oxygen interstitial close to the amorphous Al2O3/amorphous InGa3Zn2O8 interface, site in a-Al2O3 at 2.9 Å from interface no. 2, bound to 2 O in the +2 state and to 3 Al in the -2 state | HISS (remark: one site in one model; a metastable level in HSE06; the same calculation in HSE06 missed its lab check) | defect level (-1/-2) above E_V of a-InGa3Zn2O8: 2.68 eV